First-principles data

Crystal & Symmetry & System & Method & Result \\
\hline
tetragonal MgBeSi₂As₄ & I4̄ & - & TASK & m_e* 0.36 mₑ \\
L10 PtPd & - & - & r2SCAN & N(E) within ~0.2 eV of E_F 1.730 states/eV per atom; ⟨v_F⟩ 3.474 10⁵ m/s; isotropically averaged Drude plasma energy 7.700 eV; ħω_p,ab 7.830 eV; Drude plasma energy ħω_p along the c axis 7.433 eV; orientationally averaged ρλ figure of merit 4.326 10⁻¹⁶ Ω m² \\
orthorhombic Li₂RbPSe₂S₂ & Fmm2 & - & PET-OMat-S (machine-learned potential) & volume per atom 24.8 Å^3/atom \\
GeSi8C & R3m & +1% biaxial strain in the (10-10) plane & GFN1-xTB (tight binding) & strain energy E_s 1.586 meV per atom; half-trace of the in-plane stress tensor (compression negative) 1.579 GPa \\